Simulation summary

Calculations on Be2AlVO6 in Cm with G0W0 from r²SCAN yield a computed minimum direct band gap (G0W0+SOC) of 1.97 eV and a computed difference between the direct and fundamental band gaps (G0W0+SOC) of 0.20 eV. With G0W0 from r²SCAN (with r²SCAN's spin-orbit coupling added), we obtain for ZnGa2SiN4 in Pmn21, No. 31 a computed minimum direct band gap (G0W0+SOC) of 4.49 eV and a computed difference between the direct and fundamental band gaps (G0W0+SOC) of 0.05 eV. Calculations on SrIn2AsP in P-3m1, No. 164 with G0W0 from r²SCAN (with r²SCAN's spin-orbit coupling added) yield a computed minimum direct band gap (G0W0+SOC) of 0.74 eV and a computed difference between the direct and fundamental band gaps (G0W0+SOC) of 0.00 eV. With G0W0 from r²SCAN (with r²SCAN's spin-orbit coupling added), we obtain for Cs3Bi2V3O12 in Cc, No. 9 a computed minimum direct band gap (G0W0+SOC) of 4.79 eV and a computed difference between the direct and fundamental band gaps (G0W0+SOC) of 0.00 eV. With G0W0 from r²SCAN (with r²SCAN's spin-orbit coupling added), we obtain for W2SiSe2S4 in P-3m1 a computed minimum direct band gap (G0W0+SOC) of 1.77 eV and a computed difference between the direct and fundamental band gaps (G0W0+SOC) of 0.41 eV. With G0W0 from r²SCAN (with r²SCAN's spin-orbit coupling added), we obtain for Hg2GeTe4 in I-42m, No. 121 a computed minimum direct band gap (G0W0+SOC) of 0.97 eV and a computed difference between the direct and fundamental band gaps (G0W0+SOC) of 0.00 eV. With G0W0 from r²SCAN (with r²SCAN's spin-orbit coupling added), we obtain for cadmium diphosphide in I4122, No. 98 a computed minimum direct band gap (G0W0+SOC) of 2.17 eV and a computed difference between the direct and fundamental band gaps (G0W0+SOC) of 0.72 eV. Calculations on ScBeAsS in P3m1, No. 156 with G0W0 from r²SCAN (with r²SCAN's spin-orbit coupling added) yield a computed minimum direct band gap (G0W0+SOC) of 2.37 eV and a computed difference between the direct and fundamental band gaps (G0W0+SOC) of 1.05 eV. Calculations on zirconium disulphide in P-3m1, No. 164 with G0W0 from r²SCAN (with r²SCAN's spin-orbit coupling added) yield a computed minimum direct band gap (G0W0+SOC) of 2.55 eV and a computed difference between the direct and fundamental band gaps (G0W0+SOC) of 0.79 eV. Calculations on TlIn5P6 in P31m with G0W0 from r²SCAN (with r²SCAN's spin-orbit coupling added) yield a computed minimum direct band gap (G0W0+SOC) of 1.09 eV and a computed difference between the direct and fundamental band gaps (G0W0+SOC) of 0.00 eV. With G0W0 from r²SCAN, we obtain for dilithium metasilicate in Cmc21, No. 36 a computed minimum direct band gap (G0W0+SOC) of 9.34 eV and a computed difference between the direct and fundamental band gaps (G0W0+SOC) of 0.36 eV. Calculations on ZnGeN2 in P-4m2 with G0W0 from r²SCAN (with r²SCAN's spin-orbit coupling added) yield a computed minimum direct band gap (G0W0+SOC) of 2.69 eV and a computed difference between the direct and fundamental band gaps (G0W0+SOC) of 0.00 eV. Calculations on PbSn3O8 in P2, No. 3 with G0W0 from r²SCAN (with r²SCAN's spin-orbit coupling added) yield a computed minimum direct band gap (G0W0+SOC) of 2.49 eV and a computed difference between the direct and fundamental band gaps (G0W0+SOC) of 0.00 eV. With G0W0 from r²SCAN (with r²SCAN's spin-orbit coupling added), we obtain for ZnB2S4 in I-4, No. 82 a computed minimum direct band gap (G0W0+SOC) of 4.12 eV and a computed difference between the direct and fundamental band gaps (G0W0+SOC) of 0.00 eV. Calculations on cubic caesium lithium molybdate with G0W0 from r²SCAN (with r²SCAN's spin-orbit coupling added) yield a computed minimum direct band gap (G0W0+SOC) of 7.14 eV and a computed difference between the direct and fundamental band gaps (G0W0+SOC) of 0.00 eV. With G0W0 from r²SCAN (with r²SCAN's spin-orbit coupling added), we obtain for HfAs2O7 in P63/m a computed minimum direct band gap (G0W0+SOC) of 7.59 eV and a computed difference between the direct and fundamental band gaps (G0W0+SOC) of 0.00 eV. With G0W0 from r²SCAN (with r²SCAN's spin-orbit coupling added), we obtain for chalcopyrite CdSiSb2 a computed minimum direct band gap (G0W0+SOC) of 0.79 eV and a computed difference between the direct and fundamental band gaps (G0W0+SOC) of 0.00 eV. Calculations on In4AsP3 in P63mc, No. 186 with G0W0 from r²SCAN (with r²SCAN's spin-orbit coupling added) yield a computed minimum direct band gap (G0W0+SOC) of 1.18 eV and a computed difference between the direct and fundamental band gaps (G0W0+SOC) of 0.00 eV. Calculations on alpha-zirconium tungstate with G0W0 from r²SCAN (with r²SCAN's spin-orbit coupling added) yield a computed minimum direct band gap (G0W0+SOC) of 6.04 eV and a computed difference between the direct and fundamental band gaps (G0W0+SOC) of 0.08 eV. With G0W0 from r²SCAN (with r²SCAN's spin-orbit coupling added), we obtain for AlNb3O6 in P6322, No. 182 a computed minimum direct band gap (G0W0+SOC) of 2.28 eV and a computed difference between the direct and fundamental band gaps (G0W0+SOC) of 0.19 eV. With G0W0 from r²SCAN (with r²SCAN's spin-orbit coupling added), we obtain for GeSi2O6 in P43212, No. 96 a computed minimum direct band gap (G0W0+SOC) of 8.65 eV and a computed difference between the direct and fundamental band gaps (G0W0+SOC) of 0.00 eV. Calculations on Cs2Sr2SbAsO6 in P3 with G0W0 from r²SCAN (with r²SCAN's spin-orbit coupling added) yield a computed minimum direct band gap (G0W0+SOC) of 5.67 eV and a computed difference between the direct and fundamental band gaps (G0W0+SOC) of 0.26 eV. Calculations on bismuth orthoniobate in Pnna, No. 52 with G0W0 from r²SCAN (with r²SCAN's spin-orbit coupling added) yield a computed minimum direct band gap (G0W0+SOC) of 4.52 eV and a computed difference between the direct and fundamental band gaps (G0W0+SOC) of 0.05 eV. With G0W0 from r²SCAN (with r²SCAN's spin-orbit coupling added), we obtain for W2SiS6 in P-3m1 a computed minimum direct band gap (G0W0+SOC) of 1.80 eV and a computed difference between the direct and fundamental band gaps (G0W0+SOC) of 0.55 eV.